We ran r²SCAN on VPt3 (P21/m) and found that its average DOS within approximately ±0.4 eV of the Fermi level is 0.828 states/eV per atom.
We ran r²SCAN on N$_\text{S}$ (next to 1 Co and 3 Ni) in FeCoNi$_4$S$_8$ (No. 119) (1 in 16) and found that its average DOS within approximately ±0.4 eV of the Fermi level is 0.504 states/eV per atom.
We ran GGA-PBEsol on H$_\text{i}^{0}$ in Ca$_2$Pt$_4$GaSi$_3$ (No. 115) (40-atom cell) and found that its average DOS within approximately ±0.4 eV of the Fermi level is 0.469 states/eV per atom.
We ran HSEsol on Ba$_2$Al$_4$Si$_3$Ge (No. 21) and found that its average DOS within approximately ±0.4 eV of the Fermi level is 0.265 states/eV per atom.
When Ti$_6$NO (No. 148) is calculated with HISS, the average DOS within approximately ±0.4 eV of the Fermi level is 0.327 states/eV per atom.
We ran HISS on Si substituting for In in CaInB2O6 (R-3) (1 in 4) and found that its average DOS within approximately ±0.4 eV of the Fermi level is 0.341 states/eV per atom.
We ran GGA-PBEsol on Cd substituting for Si in A15 Mo3Si (Pm-3n) (25% Cd) and found that its average DOS within approximately ±0.4 eV of the Fermi level is 0.479 states/eV per atom.
When Ga$_\text{Ta}$ in hexagonal ditantalum nitride (No. 162) (5.56% Ga) is calculated with mBEEF, the average DOS within approximately ±0.4 eV of the Fermi level is 0.336 states/eV per atom.
We ran optB88-vdW on CdI2-type palladium ditelluride and found that its average DOS within approximately ±0.4 eV of the Fermi level is 0.471 states/eV per atom.
We ran HSE12 on Ag$_\text{Mo}^{0}$ (site 3 of 3) in Mo$_7$Ag (No. 123) (32-atom cell) and found that its average DOS within approximately ±0.4 eV of the Fermi level is 0.580 states/eV per atom.
When LaPt3B (Pm) is calculated with r²SCAN+SOC, the average DOS within approximately ±0.4 eV of the Fermi level is 0.173 states/eV per atom.
We ran rev-vdW-DF2 on Te$_\text{Sn}^{0}$ in ZrSnS$_2$Te$_2$ (No. 164) (24-atom cell) and found that its average DOS within approximately ±0.4 eV of the Fermi level is 0.476 states/eV per atom.
When Ti$_\text{Al}^{0}$ in Ti$_2$AlC (No. 166) (28-atom cell) is calculated with r²SCAN, the average DOS within approximately ±0.4 eV of the Fermi level is 0.564 states/eV per atom.
When HfPdBi (No. 189) is calculated with N12, the average DOS within approximately ±0.4 eV of the Fermi level is 0.633 states/eV per atom.
We ran GGA-PBEsol on a neutral Ba vacancy in BaLaPd2As2 (P-3m1) (24-atom cell) and found that its average DOS within approximately ±0.4 eV of the Fermi level is 0.655 states/eV per atom.
When Mg$_\text{Ti}$ (next to 4 Al and 8 Co) in Ti$_2$NbCo$_6$Al$_3$ (No. 25) (1 in 8) is calculated with GAM, the average DOS within approximately ±0.4 eV of the Fermi level is 0.757 states/eV per atom.